DFT results

At the DFT-r2SCAN level, tetragonal RbKPaO₄ (I4mm) shows a density of states at the Fermi level with spin-orbit coupling of 0.45 per eV per atom.
At the DFT-r2SCAN level, rhombohedral MgAu₄Zn₂Ga (R3̄m) shows a density of states at the Fermi level with spin-orbit coupling of 0.24 per eV per atom.
According to DFT-r2SCAN, Mg8NiIr2 (C2/m) has a density of states at the Fermi level with spin-orbit coupling of 0.46 per eV per atom and a cohesive energy with SOC of 3.03 eV per atom.
At the DFT-r2SCAN level, CaY2Pt (Cmcm) shows a density of states at the Fermi level with spin-orbit coupling of 0.98 per eV per atom and a cohesive energy with SOC of 4.50 eV per atom.
At the DFT-r2SCAN level, Ru2PtGa4 (I4/mmm) shows a density of states at the Fermi level with spin-orbit coupling of 0.44 per eV per atom.
According to r2SCAN+rVV10, rhombohedral K₈PaO₆ (R3̄) has a density of states at the Fermi level with spin-orbit coupling of 0.11 per eV per atom.
At the DFT-r2SCAN level, Y4PtAg3 (P4/mmm) shows a density of states at the Fermi level with spin-orbit coupling of 0.61 per eV per atom.
At the DFT-r2SCAN level, Sr2CaPt4Zn3 (P-4m2) shows a density of states at the Fermi level with spin-orbit coupling of 0.32 per eV per atom.
According to DFT-r2SCAN, tetragonal NbIr₃In₂ (P4/mmm) has a density of states at the Fermi level with spin-orbit coupling of 0.53 per eV per atom.
According to r2SCAN+rVV10, orthorhombic NbW₂MoS₈ (Pmm2) has a density of states at the Fermi level with spin-orbit coupling of 0.22 per eV per atom.
At the DFT-r2SCAN level, tetragonal BaRhSn₃ (I4mm) shows a density of states at the Fermi level with spin-orbit coupling of 0.38 per eV per atom.
According to DFT-r2SCAN, hexagonal Pd₂HfSb (P6₃/mmc) has a density of states at the Fermi level with spin-orbit coupling of 0.55 per eV per atom.
At the DFT-r2SCAN level, orthorhombic Ta₃AlC (Cmcm) shows a density of states at the Fermi level with spin-orbit coupling of 0.31 per eV per atom and a cohesive energy with SOC of 7.28 eV per atom.
At the DFT-r2SCAN level, rhombohedral Hf₃N₂ (R3̄c) shows a density of states at the Fermi level with spin-orbit coupling of 0.30 per eV per atom and a cohesive energy with SOC of 7.08 eV per atom.
According to DFT-r2SCAN, tetragonal WMnNi₁₄ (P4/mmm) has a density of states at the Fermi level with spin-orbit coupling of 1.13 per eV per atom and a cohesive energy with SOC of 4.70 eV per atom.
At the DFT-r2SCAN level, Hg3RuF6 (P-31m) shows a density of states at the Fermi level with spin-orbit coupling of 0.18 per eV per atom.
At the DFT-r2SCAN level, tetragonal Ba₂PaZrO₆ (P4/mmm) shows a density of states at the Fermi level with spin-orbit coupling of 0.42 per eV per atom.
At the DFT-r2SCAN level, orthorhombic PdGaSn (Pnma) shows a density of states at the Fermi level with spin-orbit coupling of 0.34 per eV per atom.
According to DFT-r2SCAN, tetragonal Co₂PdPtSi₂ (P4mm) has a density of states at the Fermi level with spin-orbit coupling of 0.65 per eV per atom.
According to DFT-r2SCAN, tetragonal NbPt₂Zn (P4/mmm) has a density of states at the Fermi level with spin-orbit coupling of 0.33 per eV per atom and a cohesive energy with SOC of 5.22 eV per atom.
According to DFT-r2SCAN, orthorhombic YPt₅Ga₂ (Immm) has a density of states at the Fermi level with spin-orbit coupling of 0.39 per eV per atom.
At the r2SCAN+rVV10 level, tetragonal La₅SnTe₄ (I4/m) shows a density of states at the Fermi level with spin-orbit coupling of 0.54 per eV per atom.
According to DFT-r2SCAN, cubic SrPd₄Bi (F4̄3m) has a density of states at the Fermi level with spin-orbit coupling of 0.75 per eV per atom.
At the DFT-r2SCAN level, tetragonal Y₂PtCu₄Ga₃ (P4̄m2) shows a density of states at the Fermi level with spin-orbit coupling of 0.50 per eV per atom.
According to DFT-r2SCAN, tetragonal Hf₂TaIr (P4/mmm) has a density of states at the Fermi level with spin-orbit coupling of 0.78 per eV per atom and a cohesive energy with SOC of 6.99 eV per atom.
According to DFT-r2SCAN, ZrW6Mo (P4/mmm) has a density of states at the Fermi level with spin-orbit coupling of 0.39 per eV per atom.
At the DFT-r2SCAN level, cubic PdAsTe (P2₁3) shows a density of states at the Fermi level with spin-orbit coupling of 0.51 per eV per atom.
According to DFT-r2SCAN, orthorhombic Hf₂MnCo₂ (Immm) has a density of states at the Fermi level with spin-orbit coupling of 0.66 per eV per atom and a cohesive energy with SOC of 5.16 eV per atom.
According to DFT-r2SCAN, tetragonal ZrPt₂Au (I4̄m2) has a density of states at the Fermi level with spin-orbit coupling of 0.28 per eV per atom.
At the DFT-r2SCAN level, hexagonal AgAu₆Zn₆ (P6/mmm) shows a density of states at the Fermi level with spin-orbit coupling of 0.27 per eV per atom.
According to DFT-r2SCAN, MnAu5 (P4/mmm) has a density of states at the Fermi level with spin-orbit coupling of 0.32 per eV per atom.
At the DFT-r2SCAN level, orthorhombic PdPtZn (Cmmm) shows a density of states at the Fermi level with spin-orbit coupling of 0.42 per eV per atom.